Simulation summary

[r²SCAN+rVV10] C32H16I2N8Sn (P-1): electron effective mass m* = 2.90 m_0
[r²SCAN+U] Sc3VO6 (R-3): electron effective mass in the ab plane = 22 m_0, effective mass of electrons along the crystallographic c axis = 21 m_0
[r²SCAN+U] NiO (Fm-3m): electron effective mass m* = 1.20 m_0
[r²SCAN+U+rVV10] C10H28Co2N2O18 (P-1): magnitude of e²qQ/h at the Co site = 124 MHz, maximum cobalt nuclear quadrupole resonance (NQR) frequency = 25.7 MHz
[r²SCAN+rVV10] La4BiTe3 (I4/mmm): absorptive part of the interband relative permittivity at 3 eV = 5.9, absorptive part of the interband relative permittivity at 5 eV = 10
[r²SCAN] Mg2PdAu5 (Pbam): unscreened Drude plasma energy = 5.73 eV, minimum unscreened plasma energy over polarizations = 5.34 eV, negative of the ratio of the real to the imaginary part of the permittivity at 633 nm = 1.0, αs (opaque sample) = 28 %, daylight transmission at 10 nm thickness = 36 %, spectral width of the hyperbolic regime = 0.00 eV
[r²SCAN] Ag15In4Sb (P4/mmm): absorptive part of the interband relative permittivity at 3 eV = 6.7, absorptive part of the interband relative permittivity at 5 eV = 3.9
[r²SCAN] Mn2ZrAl (Fm-3m): formation enthalpy = -0.21 eV atom⁻¹